Calculated properties

compound	case	functional	remark	Ir 4f7/2 XPS peak position on a Fermi-referenced binding-energy scale calibrated with one measured line [eV]	ΔE_B(Ir 4f7/2) relative to the substrate line [eV]
adsorbate-free Ir(111)	surface Ir atom (bonded to 9 Ir, and to C and W of the adsorbate; 0.2 Å above the adsorbate-free surface's top heavy atom) beside reacted W(CO)6 (split into C4O4W (on Ir) and 2 × CO (on Ir)), 0.98 nm⁻² coverage	RPBE ΔSCF on r2SCAN+rVV10 geometries	its lab check passed, but had no case like this; other products may be lower	60.74	-0.07